Simulation summary

amorphous InGaZnO4, Ga atom (bonded to 4 O at 1.81 to 1.88 Å), defect-free, quenched sample 8 by r²SCAN with semicore states (remark: such values missed their lab check; a learned potential made the glass) → ⁷¹Ga quadrupolar coupling constant C_Q -15.2 MHz